Relaxed structures from a DFT study of the reaction SiH3Cl* → SiH2Cl* + H* on Si-terminated TaSi2(10-12) precovered with 7.9 CH3O per nm²

They can include metastable forms and reference structures, such as a clean host or a free molecule. Learned potentials proposed many of the starting structures, and made any amorphous part.

A slab (C12H36O12Si60Ta27), relaxed in rev-vdW-DF2 with the first 45 atoms held:
147
Lattice="14.3049 0 0 -4.6427 10.6756 0 0 0 25" pbc="T T F"
Si 10.787 1.638 6
Si 6.519 2.264 6.038
Si -0.298 5.197 6
Si 9.74 5.822 6.038
Si 2.923 8.755 6
Si -1.344 9.381 6.038
Si 13.721 0.529 6.488
Si 2.636 4.087 6.488
Si 5.857 7.646 6.488
Ta 8.317 0.564 6.88
Si 4.068 1.101 6.86
Ta 11.538 4.123 6.88
Si 7.289 4.66 6.86
Ta 0.454 7.681 6.88
Si 10.509 8.218 6.86
Ta 0.257 3.004 7.31
Ta 3.478 6.563 7.31
Ta 6.698 10.121 7.31
Ta 1.67 0.107 7.74
Ta 4.891 3.665 7.74
Ta 8.112 7.224 7.74
Si 9.069 3.049 7.759
Si -2.015 6.607 7.759
Si 1.205 10.166 7.759
Si 12.182 1.921 8.132
Si 1.098 5.48 8.132
Si 4.319 9.038 8.132
Si 6.761 2.045 8.581
Si 2.493 2.671 8.62
Si 9.981 5.604 8.581
Si 5.714 6.229 8.62
Si -1.103 9.162 8.581
Si 8.935 9.788 8.62
Si 9.695 0.936 9.069
Si -1.389 4.494 9.069
Si 1.831 8.053 9.069
Si 0.042 1.508 9.442
Si 3.263 5.067 9.442
Si 6.483 8.625 9.442
Ta 4.291 0.971 9.461
Ta 7.512 4.53 9.461
Ta 10.733 8.088 9.461
Ta 10.536 3.411 9.891
Ta -0.548 6.97 9.891
Ta 2.672 10.528 9.891
Ta 11.956 0.528 10.329
Si 5.054 3.447 10.309
Ta 0.864 4.055 10.28
Si 8.247 7.032 10.301
Ta 4.078 7.628 10.255
Si -2.814 10.574 10.315
Si 8.135 2.323 10.661
Si 11.406 5.864 10.691
Si 0.308 9.422 10.707
Si 12.803 3.134 11.131
Si 2.725 2.454 11.22
Si 1.682 6.642 11.225
Si 4.932 10.161 11.195
Si 5.884 6.034 11.251
Si 9.076 9.633 11.378
Si 8.894 4.915 11.735
Si -2.148 8.46 11.72
Si 5.644 1.357 11.784
Ta 0.352 1.447 11.961
Si 10.233 1.891 12.013
Ta 6.706 8.478 12.003
Ta 3.468 4.988 12.069
Si -0.677 5.477 12.125
Si 2.485 8.981 12.136
Ta 9.759 7.345 12.313
Ta 3.346 0.223 12.376
Ta 6.528 3.807 12.393
Ta 7.945 0.856 12.746
Ta 11.195 4.332 12.835
Si 1.13 3.908 12.861
Si 4.303 7.521 12.858
Ta 0.089 7.947 12.889
Si 12.334 1.577 12.99
Si 4.195 2.809 13.156
Si 7.434 6.273 13.286
Si -3.627 9.889 13.261
Si 8.738 3.135 13.531
Si -2.331 6.695 13.467
Si 1.017 10.329 13.659
O 6.514 9.737 13.855
Si 4.732 9.723 13.986
Si -0.905 3.459 14.056
O 3.544 1.596 14.194
Si 2.608 5.752 14.461
O 9.927 3.82 14.625
O 1.401 7.035 14.559
O -1.448 7.493 14.727
H 8.358 9.726 14.746
O 7.991 6.54 14.874
O -3.764 9.982 14.944
H 5.491 5.452 15.123
C 7.313 9.63 15.051
O 5.575 0.082 15.298
H 1.897 1.921 15.406
O 1.956 4.522 15.438
C 2.949 1.627 15.497
H 10.163 7.998 15.515
H 7.144 8.662 15.539
H 7.298 1.221 15.649
H 10.704 2.135 15.586
O 3.695 6.414 15.559
O 4.592 9.199 15.58
H 5.769 2.124 15.719
O -0.717 3.24 15.702
H 2.395 8.475 15.71
H 7.056 10.457 15.732
H -0.216 1.205 15.827
C 10.325 3.142 15.827
C 1.485 7.868 15.756
H 0.606 8.515 15.781
H 3.037 0.62 15.925
H 7.68 4.725 15.877
H -0.548 5.989 15.882
C -3.887 8.984 15.943
C 6.237 1.149 15.953
C 8.125 5.727 16.026
C 4.891 5.814 15.982
C -1.319 6.767 15.967
H 3.489 2.355 16.12
H -2.282 6.288 16.21
H 11.126 3.729 16.297
H 9.193 5.606 16.265
C -0.611 2.029 16.441
H 9.16 0.404 16.512
H 9.457 3.057 16.5
H 5.472 6.574 16.528
H -2.941 8.905 16.501
H 4.708 4.948 16.65
H 9.618 9.276 16.646
H 1.512 7.235 16.653
C 4.511 9.999 16.742
H 12.702 1.738 16.834
C 1.806 4.576 16.85
H -1.054 7.475 16.764
H 7.627 6.221 16.876
H 6.181 0.973 17.041
H 0.763 4.811 17.119
H 0.061 2.196 17.297
H 2.045 3.586 17.272
H 2.478 5.322 17.304
H 3.58 9.769 17.289
H 5.367 9.778 17.405
